Simulation summary

We ran r2SCAN+rVV10 on Ba4TeSeS2 [P2/m] and found that its volume is 36 Å3/atom.

When potassium protactinium tungsten oxide (KPaWO6) [Imma] is calculated with DFT (r2SCAN), the volume is 18 Å3/atom.

When C7H2Cl3N [P21/c] is calculated with r2SCAN+rVV10, the volume is 15 Å3/atom.

When rubidium yttrium actinium selenide (Rb3Y2AcSe6) [C2/m] is calculated with r2SCAN+rVV10, the volume is 32 Å3/atom.